DFT results

HSE06 on r²SCAN geometries predicts that an O atom (neighbours In at 2.09 Å (which has 4 O), In at 2.20 Å (6 O), In at 2.28 Å (5 O), In at 2.33 Å (6 O); 3.49 Å from the defect) at an O vacancy (charge +1; the missing O was bonded to 1 In, 1 Ga and 1 Zn; nearest metals Ga at 1.7 Å, In at 2.2 Å, Zn at 3.0 Å, Zn at 3.4 Å and Zn at 3.8 Å) in InGaZnO4 (amorphous, low density, 5.24 g/cm³) (remark: a learned potential made the glass; this form is never the stable one in HSE06) has a s-orbital spin population in the atom's PAW sphere of 0.003 electrons and a p-electron spin moment of the atom within its PAW sphere of 0.057 electrons.
r2SCAN meta-GGA gives an O atom (neighbours Ga at 1.85 Å (which has 4 O), Ga at 1.88 Å (3 O), Zn at 1.98 Å (4 O); 2.8 Å from the defect) at an O vacancy (charge +1; the missing O was bonded to 3 Ga; nearest metals Ga at 1.6 Å, Ga at 1.9 Å, Ga at 2.1 Å, Zn at 3.2 Å and Ga at 3.2 Å) in amorphous GaZnO_x (Ga/Zn = 2/1) (remark: a learned potential made the glass; this form is never the stable one in HSE06) a s-orbital spin population in the atom's PAW sphere of 0.007 electrons and a p-electron spin moment of the atom within its PAW sphere of 0.072 electrons.